Simulation summary

Calculations on an intact Al–O bond close to the Al₂O₃/Ge(001) interface (0.9 Å into the amorphous Al2O3 from interface 1, the upper (001) face of Ge against Al2O3, total charge 0, reaction: Al-O + H2O → Al-OH + H-O) with DFT-HSE06 (remark: one path at one site in one model; an end point may not be fully relaxed; the path dips below its start; not checked against measurements) yield an energy of the reaction-path starting point relative to the neutral site and H₂O at infinite separation of -0.11 eV.